Simulation summary

Formula	Symmetry	Case	Functional	Result
monoclinic Gd2W3O12 (gadolinium tungstate)	C2/c, monoclinic	-	r2SCAN meta-GGA	mean on site force constant (Gd) 194 N/m; mean on site force constant (W) 934 N/m; mean on site force constant (O) 269 N/m
Cu2CdSiSe2S2	Fmm2	at 300 K	r2SCAN meta-GGA	cubic forces at classical thermal displacements percent of harmonic 20; four phonon percent of heat carrying phonons scattering 17; tunnelling percent of conductivity 3